crystal & case & functional & remark & binding energy (positive if bound) relative to interstitial F 6.3 Å into the amorphous InGaZnO4, Fermi level at the VBM of amorphous InGaZnO4 [eV] & binding energy relative to interstitial F 6.3 Å into amorphous InGaZnO4, bound positive, midgap Fermi level of amorphous InGaZnO4 [eV] & Eb(F) referenced to F interstitial 6.3 Å inside a-InGaZnO4, bound > 0, EF = EC of a-InGaZnO4 [eV] \\
\hline
substitutional W on an Ga site with added F near the amorphous Al2O3/amorphous InGaZnO4 interface & 2.4 Å into the a-InGaZnO4 from interface 1 & r2SCAN meta-GGA & one site in one model; includes a wider rearrangement of the stack; not checked against measurements & 0.87 & 1.65 & 1.65 \\